Computed values

According to DFT-HSE06, BiMnS2Br [C2/m] has a calculated E_gap of 2.48 eV. At the DFT-r2SCAN level, antiperovskite La3AlC shows a calculated E_gap of 0.00 eV. According to DFT-r2SCAN, Sm3GaN [Pm-3m] (remark: 4f levels left out) has a calculated E_gap of 0.00 eV. According to DFT-HSE06, KSr3SiCl3 [Pm-3m] has a calculated E_gap of 0.60 eV.